{"formula": "Ca2Y3Se4I2", "sg": "#164", "xc": "r2SCAN+rVV10, from the optical spectrum", "Drude plasma frequency [eV]": 3.35}
{"formula": "Mg3BeTe4", "sg": "#215", "xc": "r2SCAN+rVV10", "computed band gap [eV]": 2.91}
{"formula": "Co3GeSi5", "sg": "#64", "xc": "r²SCAN", "theoretical density [g/cc]": 5.66, "signed distance to the hull of all other phases (positive above) [meV per atom]": 55, "cohesive energy Ec [eV per atom]": 4.91, "density of states at the Fermi energy [per eV per atom]": 0.30}
{"formula": "In4Te5", "sg": "#164", "xc": "r2SCAN+rVV10, harmonic", "lowest zone-center optical phonon frequency from r2SCAN (imaginary modes shown as negative) [cm⁻¹]": 22, "largest vibrational wavenumber at the Brillouin-zone centre (r2SCAN, LO shift omitted) [cm⁻¹]": 157, "lowest r2SCAN vibrational frequency among modes that double the unit cell (negative for an imaginary mode) [cm⁻¹]": 9, "softest unstable phonon frequency calculated with the r2SCAN functional (negative, or 0 if there is none) [cm⁻¹]": 0, "maximum phonon wavenumber at the r2SCAN level [cm⁻¹]": 157, "average phonon frequency (r2SCAN) [cm⁻¹]": 92}
{"formula": "CaNiO3", "sg": "Cmcm", "xc": "r²SCAN", "cell volume per atom [Å³ per atom]": 9.9}
{"formula": "SrAlSn", "sg": "#194", "xc": "r²SCAN", "theoretical density [g/cc]": 4.48, "signed distance to the hull of all other phases (positive above) [meV per atom]": 1, "cohesive energy Ec [eV per atom]": 3.41, "density of states at the Fermi energy [per eV per atom]": 0.16}
{"formula": "CdAlGe3Si3AsS", "sg": "Cm", "case": "(010) surface", "xc": "r²SCAN", "surface energy [J m-2]": 1.07}
{"formula": "Pt2Sn3Sb(221)", "sg": "#224", "xc": "r²SCAN", "surface energy [J m-2]": 0.49}
{"formula": "Sr4TiTa3O12", "sg": "#229", "xc": "r²SCAN", "width of the transparency window above the lowest plasmon [eV]": 0.37, "width of the hyperbolic energy window [eV]": 0.00, "chroma": 62, "CIELAB lightness": 37, "CIELAB a*": 55, "b*": 28}
{"formula": "Cs2Ba3O", "sg": "#59", "xc": "r2SCAN, from the optical spectrum", "Drude plasma frequency [eV]": 2.04}
{"formula": "LiTa3O8", "sg": "C2/c", "case": "(22-1) surface", "xc": "r²SCAN", "surface energy [J m-2]": 1.02}
{"formula": "CoCuAl3", "sg": "#156", "xc": "r²SCAN", "cell volume per atom [Å³ per atom]": 13.9}